First-principles data

* Cd2Au2ScY [No. 123], -3% biaxial strain in the (110) plane: AM05 density of states within about 0.2 eV of the Fermi level 0.476 states/eV per atom
* Cu4ZnHgGe2S2Se6 [Cm], +1.5% biaxial strain in the (001) plane: DFT (r2SCAN) (remark: doubtful: the gap is so narrow that the bands may be crossed or inverted) calculated smallest direct gap 0.034 eV
* WVNb2 [No. 123]: DFT-PBEsol elastic Debye temperature 252.2 K
* GaIn3P3Sb [No. 38]: hybrid DFT (HSE06) formation energy -0.31 eV/atom
* Na4K2I5Cl [C2/m]: WC hole mass (harmonic mean over directions) 0.959 m_e
* MoVB2 [No. 6]: BLYP density of states within about 0.4 eV of the Fermi level 0.465 states/eV per atom
* V2Pt3S4Se6 [P3m1]: r2SCAN+D3(BJ) (remark: doubtful: it includes the strain energy of another functional's geometry) formation energy -0.62 eV/atom
* Ca2HFBr2 [No. 115]: r2SCANh volume 20.4 Å³/atom
* Ni2CuSe4 [No. 12]: DFT-PBEsol volume 16.7 Å³/atom
* InTeF [No. 2]: rev-vdW-DF2 formation energy -1.25 eV/atom
* Cu3Ag [Pmm2]: SevenNet-l3i5 (machine-learned potential) bulk modulus 125 GPa
* BaAl2Ga2O7 [P63/m], at 3 GPa: r2SCAN+rVV10+SOC volume 11.9 Å³/atom
* CuPdTi4 [No. 65]: AM05 density of states within about 0.2 eV of the Fermi level 0.633 states/eV per atom
* Sc5SiS4 [No. 87]: PET-OMAD-S (machine-learned potential) shear modulus (Hill average) 55.89 GPa, Young's modulus (Hill average) 141.0 GPa, elastic constant C11 211.1 GPa, elastic constant C12 53.59 GPa, elastic constant C13 28.84 GPa, elastic constant C33 240.6 GPa
* YBa2SrTe4 [No. 10]: DFT (r2SCAN) density of states within about 0.2 eV of the Fermi level 0.308 states/eV per atom, shear modulus (Hill average) 22.78 GPa, Young's modulus (Hill average) 57.20 GPa, Poisson's ratio (Hill average) 0.255, longitudinal speed of sound in a polycrystal 3.622 km/s, transverse speed of sound in a polycrystal 2.076 km/s
* MoHf11 [No. 71]: PET-MAD-S 1.6 (machine-learned potential) volume 21.6 Å³/atom
* PbGe3C [Imm2], on the lattice of SnGe3C: DFT-PBEsol density of states within about 0.2 eV of the Fermi level 0.230 states/eV per atom
* In2CS [No. 122]: PBEsol+D3 (remark: without LO-TO splitting) highest zone-center phonon frequency 634 cm-1
* Ni4VMg3 [No. 166], on the lattice of Mg3VRh4: DFT (r2SCAN) mean distance to the nearest neighbour 2.501 Å, mean distance from the Ni site to its 14 nearest neighbours 2.832 Å
* CuZn2Gd2 [No. 12]: DFT (r2SCAN) (remark: doubtful: it relaxed to a cell whose proportions differ from the given one's by over 8%) longitudinal speed of sound in a polycrystal 3.460 km/s, transverse speed of sound in a polycrystal 1.651 km/s, elastic Debye temperature 200.1 K
* U2PN2 [I4/mmm]: hybrid DFT (HSE06) net magnetic moment 0.60 μB/atom
* TaAl2N3O [No. 71]: hybrid DFT (HSE06) formation energy -0.44 eV/atom
* InOsO4 [No. 14]: MACE-MPA-0 (machine-learned potential) shear modulus (Hill average) 66.24 GPa, Young's modulus (Hill average) 175.9 GPa, Poisson's ratio (Hill average) 0.328, longitudinal speed of sound in a polycrystal 5.546 km/s, transverse speed of sound in a polycrystal 2.809 km/s, elastic Debye temperature 407.6 K
* Pd2NiLa3Mg3 [No. 189], +1% biaxial strain in the (10-10) plane: DFT (r2SCAN) density of states within about 0.2 eV of the Fermi level 0.747 states/eV per atom, energy relative to the unstrained cell 1.046 meV/atom, mean in-plane stress, positive in tension 0.725 GPa
* MoCr4Hf2Ta [No. 47]: DFT (r2SCAN) formation energy 0.46 eV/atom
* SbAlAs2 [No. 156]: DFT-PBEsol (remark: doubtful: the cell is unstable against strain in DFT) elastic constant C11 82.66 GPa, elastic constant C12 35.67 GPa, elastic constant C13 17.58 GPa, elastic constant C33 40.90 GPa, elastic constant C44 -17.55 GPa
* BeRbP [No. 194]: revTPSS hole mass (harmonic mean over directions) 0.416 m_e
* Ti2Rh2In [P4/mbm]: DFT (r2SCAN) density 8.474 g/cm³, mean distance to the nearest neighbour 2.664 Å, lattice constant a 7.378 Å, lattice constant c 2.998 Å, mean distance from the Rh site to its 11 nearest neighbours 2.760 Å
* Li3NbS2Se2 [Cmm2]: hybrid DFT (HSE06) mean electron effective mass 1.67 m_e
* TiMnIrRu [P42/mmc]: PBEsol+DMFT calculated band gap 0.00 eV
* SnCdCu4 [No. 12]: PET-MAD-S 1.6 (machine-learned potential) (remark: without LO-TO splitting) highest zone-center phonon frequency 197 cm-1
* Al2InN2Sb [No. 156]: r2SCAN+rVV10 density of states within about 0.2 eV of the Fermi level 0.209 states/eV per atom